When a free-standing 0.82 nm diameter [0001] nanowire of Pd2Al3 (P-3m1) (17 atoms per repeat, as Al10Pd7) is calculated with PBEsol on rescaled r2SCAN geometries (remark: not checked against measurements), the energy ΔE above the bulk crystal at T = 0 K with Pd metal as the reservoir for atoms in excess of stoichiometry is 0.796 eV per atom and the surface energy per nominal area at 0 K (excess atoms referenced to Pd metal) is 1.65 J/m^2. When a freestanding (0001) thin film (t = 3.03 nm) of hexagonal NTa (#187) (21 atomic planes, top and bottom surfaces terminated by tantalum) is calculated with RPBE on rescaled r2SCAN geometries (remark: not checked against measurements), the energy ΔE above the bulk crystal at T = 0 K with Ta metal as the reservoir for atoms in excess of stoichiometry is 0.134 eV per atom and the surface energy per nominal area at 0 K (excess atoms referenced to Ta metal) is 2.96 J/m^2. We ran DFT-r2SCAN on a freestanding (001) thin film (t = 1.19 nm) of tetragonal Mo<sub>2</sub>N (#141) (thickness of 18 atomic planes) (remark: not checked against measurements) and found that its energy ΔE above the bulk crystalline phase (T = 0 K) is 0.230 eV per atom and its energy relative to bulk, normalised to the nominal surface area (T = 0 K) is 1.83 J/m^2.